* RuB (P6<sub>3</sub>/mmc): r²SCAN ρ 9.22 g/cm3, ΔE vs. competing phases 172 meV/atom, cohesive energy 6.43 eV/atom, density of states at the Fermi energy 0.68 per eV per atom
* Mg<sub>8</sub>CdMo<sub>15</sub>O<sub>32</sub> (Cm): r²SCAN+U ρ 5.52 g/cm3, ΔE vs. competing phases 8 meV/atom
* Sr<sub>2</sub>Nb<sub>7</sub>O<sub>10</sub> (I4/mmm): r²SCAN ρ 6.44 g/cm3, ΔE vs. competing phases 51 meV/atom, cohesive energy 6.60 eV/atom, density of states at the Fermi energy 0.21 per eV per atom
* Cs2Ta3IO12 (P4332): r²SCAN ρ 6.67 g/cm3, ΔE vs. competing phases -54 meV/atom, cohesive energy 5.73 eV/atom
* YHf2N3 (P63mc): PBEsol ρ 11.07 g/cm3, ΔE vs. competing phases 23 meV/atom, density of states at the Fermi energy 0.14 per eV per atom
* Ge<sub>4</sub>TeSe<sub>3</sub> (R-3m): r²SCAN+rVV10 ρ 5.42 g/cm3, ΔE vs. competing phases 6 meV/atom, cohesive energy 3.55 eV/atom
* VSi<sub>2</sub>O<sub>6</sub> (P-1): r²SCAN+U ρ 3.31 g/cm3, ΔE vs. competing phases 60 meV/atom
* Hf<sub>4</sub>AlC<sub>3</sub> (P6<sub>3</sub>/mmc): r²SCAN ρ 11.07 g/cm3, ΔE vs. competing phases 0 meV/atom, cohesive energy 7.43 eV/atom, density of states at the Fermi energy 0.16 per eV per atom
* ZrCo<sub>2</sub>GaAl<sub>4</sub> (I4/mmm): r²SCAN ρ 5.61 g/cm3, ΔE vs. competing phases 8 meV/atom, cohesive energy 4.58 eV/atom, density of states at the Fermi energy 0.36 per eV per atom
* KNaNbSbO<sub>6</sub> (R3): r²SCAN ρ 5.03 g/cm3, ΔE vs. competing phases 39 meV/atom, cohesive energy 5.04 eV/atom
* RaSrTi<sub>2</sub>O<sub>6</sub> (Pm-3m): r²SCAN+rVV10 ρ 6.71 g/cm3, ΔE vs. competing phases 18 meV/atom, cohesive energy 6.49 eV/atom
* Al<sub>4</sub>W<sub>5</sub>ReN<sub>12</sub> (Amm2): r²SCAN ρ 10.72 g/cm3, ΔE vs. competing phases 47 meV/atom, cohesive energy 6.29 eV/atom, density of states at the Fermi energy 0.19 per eV per atom